Simulation summary

crystal	symmetry	case	functional	remark	result
the gas-phase dissociative ionization e⁻ + CHI → CH + I⁺ + 2 e⁻	-	-	B2GP-PLYP-D3(BJ)//ωB97X-D3(BJ)	this method's mean absolute error is over its lab check's limit; a ground state's spin is unsure	thermodynamic energy threshold E_thr at 0 K 12.88 eV
amorphous SiO2 with 4.1 OH/nm²	-	band of the umbrella of SiH3 bonded to O (one mode per cell) at the reacting site after the step O-H* + SiH3(NiPr2) → O-SiH3* + HNiPr2, 1.5 nm² cell	rev-vdW-DF2	such values missed their lab check in r2SCAN+rVV10; one small patch, and a learned potential made the glass; the product may have lower forms	harmonic vibrational frequency 947 cm⁻¹
hexagonal gallium mononitride	-	Nb-on-Ga substitution, charge +2, no free-carrier scattering, 1e20 defects/cm³, averaged over directions	HSE06 (partly with r2SCAN force constants) + T-matrix and Boltzmann transport	the same calculation in r2SCAN missed its lab check on dopants that give free carriers; from a small supercell, whose images affect the defect strongly	lattice thermal conductivity at 300 K with defect scattering from the mass difference only 207 W/(m·K)
gas-phase electron-impact dissociative ionization e + Al(SH)3 → Al(SH)2⁺ + SH + 2e	-	-	ωB97M-V//ωB97X-D3(BJ)	not checked against measurements	thermodynamic energy threshold E_thr at 0 K 11.06 eV
gas-phase dissociation Mg(vinyl)Cl → Mg(vinyl) + Cl	-	-	CCSD(T)//ωB97X-D3(BJ)	not checked against measurements	energy required to break the bond at T = 0 K 4.90 eV
clean Si0.5Ge0.5(001)-2×1	-	band of the antisymmetric Si-H stretch of SiH3 bonded to Si (one mode per cell) at the reacting site after the step SiH4(g) → SiH3* + H* (at the two atoms of one dimer (bare Si and bare Si)), 2.5 nm² cell	rev-vdW-DF2	not checked against measurements; the product may have lower forms	IR band intensity per simulation cell (electric field along the surface normal) 1.8 km/mol
one Mo atom on free-standing monolayer 1H-MoS2 with one S vacancy in the upper face, at 6% biaxial tension	-	where it lands from above	r2SCAN+rVV10	this method missed its lab check	signed height from the midplane of the layer, positive above 1.73 Å
Al7BN8	Cm, no. 8	interstitial P atom, an ordered alloy	DD-RSH-CAM	a lower state may be missing; this method missed its lab check	transition level (+/3+) above Ev 3.26 eV; transition level (+/3+) below Ec 2.65 eV; transition level (3-/-) above Ev 4.67 eV; transition level (3-/-) below Ec 1.24 eV
a-SiCN:H with 39 at.% H (modeled as Si36N22C28H54)	-	reaction Si-N + H2 → Si-H + H-N of one molecule with one Si-N bond, at one 1.75 Å bond picked for a low transition state, with the attacked Si bonded to 2 N and 2 C, and the leaving N to 1 H and 2 Si at angles of 108° and 115° to the bond, in the product	r2SCAN+rVV10	the glass is a bond-switching model; the attacked bond doesn't fully break	Si···N separation of the attacked centre and the leaving atom 1.96 Å; distance between the attacked Si and the attacking H of the molecule 1.51 Å; distance between the attacking H of the molecule and the transferred H 2.04 Å; distance between the leaving N and the transferred H 1.02 Å
antipolar orthorhombic (Pbca) HfO2 doped with 9.38 cat.% Sr, charge-compensated by oxygen vacancies on 4.69% of the O sites	-	stress-free, one quasi-random Hf29Sr3O61 cell	DFT (PBEsol)	not checked against measurements	smallest pseudocubic lattice constant 5.027 Å; median of the three pseudocubic lattice parameters 5.134 Å; maximum pseudocubic lattice parameter 5.256 Å
clean W(110) surface	-	In atom (in CH3In; bonded to C, and to 4 W of the surface) of reacted InMe3 (split into CH3In (on W) and 2 × CH3 (on W)), coverage 0.88 per nm²	r2SCAN ΔSCF on r2SCAN+rVV10 geometries	its lab check passed, but had no case like this; its calibration, in a metal, may not carry over; other products may be lower	In 3d5/2 core-level binding energy relative to EF (calibrated against one experimental peak) 443.42 eV
nitrogen substituting for oxygen in amorphous indium gallium oxide with In:Ga = 1:1	-	at an O site originally bonded to Ga at 1.90 Å, Ga at 1.92 Å, In at 2.24 Å	HISS	a learned potential made the glass; not checked against measurements, and a related check on crystals missed; a single hole may be bound too weakly; one site in one model; may include the glass's own relaxation	acceptor level (-/0) below Ec 1.12 eV; acceptor level (-/0) above Ev 2.49 eV
wurtzite aluminium nitride	P63mc, no. 186	Sr-on-Al substitution, in its lowest form at each charge	DD-r2SCAN	not checked against measurements	lowest principal elastic dipole moment at charge 0 (positive sign: defect expands the lattice) 19.3 eV; second-largest principal component of the elastic dipole tensor for charge state 0 (positive if the defect expands the lattice) 22.5 eV; maximum eigenvalue of the elastic dipole tensor Pij for q = 0 (positive = expansive) 25.3 eV
BPSG dielectric containing three boron and two phosphorus atoms per 14 silicon atoms (represented by Si28B6P4O75)	-	one Xe atom, at one cell's bottleneck, in a ring of 5 Si, 2 B and 7 O atoms, centred 2.01 Å from the nearest atom of the undisturbed glass, closest contact Xe to O 2.71 Å, at the transition state	r2SCAN+rVV10	the glass is a bond-switching model; bonds of the glass change; counted from a lower form of the glass	xenon partial charge from Bader analysis 0.07 e; displacement of the most displaced atom of the amorphous host 2.28 Å; energy cost of deforming the glass 1.47 eV
β-Ga2O3 (C2/m) with In on 1.67% of the Ga sites (6.3×10²⁰ cm⁻³)	-	periodic array of neutral dopants, site beside 6 O, at the undoped r2SCAN lattice, no spin-orbit coupling	r2SCAN meta-GGA	not checked against measurements	VBM shift upon doping, with host-core alignment -0.006 eV; retained spectral weight at the valence band maximum (VBM) 99 %; In-projected weight of the valence-band edge 0.2 %; ΔEC on doping (host-core aligned) 0.006 eV; unfolded spectral weight of the conduction band minimum 100 %; In share of the CB edge 1.6 %
F atom loss from gaseous SiHF2Cl to form SiHFCl	-	-	PBE0-D3(BJ)//ωB97X-D3(BJ)	not checked against measurements	energy required to break the bond at T = 0 K 6.55 eV
V_O near the interfaces of a Hf0.5Zr0.5O2/SiO2 bilayer on Si(001)	-	0.1 Å into the amorphous SiO2 from interface 3, the second interface of SiO2 with Hf0.5Zr0.5O2, at a site bonded to 2 Hf + 1 Zr	HSE06 hybrid DFT	one site in one model	net spin moment, q = 0 0.00 μB; shortest Hf-Zr internuclear distance across the vacancy with the defect in charge state 0 3.08 Å
InGaZnO4 (indium gallium zinc oxide)	P2/m, no. 10	pair made of a Hf-on-In substitution and an In vacancy, Ga and Zn ordered in rows, charge -2, on the In site with 6 O at 2.15 to 2.21 Å and the In site with 6 O at 2.17 to 2.23 Å, atom: O with 1 Zn at 1.88 Å and 2 In at 2.06 Å, 2.4 Å from the defect	PBEsol ΔSCF on r2SCAN geometries	such values missed their lab check	O 1s binding energy shift with respect to the corresponding site in the pristine bulk -1.49 eV; O 1s core-level binding energy shift relative to the average over O sites in the perfect crystal -1.73 eV
clean Pt(111) surface	-	reaction AcOH → OAc* + H* (by O-H scission; AcOH = acetic acid), 1.07 nm² cell, gas at 10 Pa	transition-state theory on r2SCAN+rVV10	this method missed its lab check on sticking probabilities; its electronic state is in doubt	activation energy for reaction out of the adsorbed state from the Arrhenius equation at 250 °C 0.47 eV; log10(ν / s⁻¹) of the reaction out of the adsorbed state at 250 °C 12.4; base-10 logarithm of the unimolecular rate constant from the adsorbed state in s⁻¹ at 250 °C 7.9; log10 of the back-reaction rate constant in s⁻¹ at 250 °C 7.0; log10 of the reactive sticking probability at 250 °C -0.9
the gas-phase reaction cyclo[C(CH3)(SiI3)CHCHCHCH] → cyclo[C(CH2)CHCHCHCH] + SiHI3	-	-	PBE0-D3(BJ)	-	imaginary frequency of the transition state (magnitude) 411 cm⁻¹; dTS(C-H), breaking bond 1.707 Å; dTS(Si-C), breaking bond 2.458 Å; d(Si–H) at the transition state for the incipient bond 1.529 Å
rutile TiO2	-	(111) film at +0.5% biaxial strain, space group C2/c, the ideal rutile cell's axes a ≤ b	r2SCAN+rVV10	not checked against measurements; its symmetry isn't settled; undoped rutile TiO2 comes out much too soft	ionic polarization calculated from formal charges 0.0 μC/cm²
HfO2 (hafnium(IV) oxide)	P21/c, no. 14	baddeleyite structure, axes a < b < c, β = 100°, in shear on (110) along [001], other stresses relaxed	HSE06 on r2SCAN geometries	the same calculation in r2SCAN missed its lab check	τ_ideal (est. at r2SCAN γ_peak) 9.95 GPa
gaseous AlH(PH3)	-	name: hydrido(phosphine)aluminium	r2SCAN-D4//ωB97X-D3(BJ)	not checked against measurements	vertical ionization energy 7.18 eV; ionization energy (adiabatic) 6.75 eV; electron affinity at the fixed neutral geometry 0.43 eV; adiabatic electron affinity Eea 0.61 eV; vertical detachment energy (VDE) of the anion 0.68 eV
surface reaction Si2H6* → SiH3SiH2* + H* over Rh(111) in the presence of 1.9 adsorbed acac groups per nm²	-	1.57 nm² cell, acac: acetylacetonate	optB88-vdW//rev-vdW-DF2	the same calculation in rev-vdW-DF2 missed its lab check on clean surfaces' barriers; a bond is so stretched that an adsorbate may be little more than its pieces; an adsorbed state may be short-lived; the saddle is mainly another motion than the bond's breaking	reverse barrier referenced to the products adsorbed separately 4.07 eV